Computed values

According to PBE+U, rhombohedral SrNiCr3O8 (space group R-3m) has a largest on-site spin moment of 2.190 Bohr magnetons.